Calculated properties

Task: estimate the r2SCAN with HSE06 band edges result for Si vacancy in BaSi2O2N2 (Pbcn) (in the growth that favours it most).
Answer: formation energy with the Fermi level at midgap 7.61 eV

Task: estimate the r2SCAN+U result for MnNiO2F2(110) surface (P2/c) (F-terminated, with O beneath).
Answer: surface energy γ 0.87 J/m^2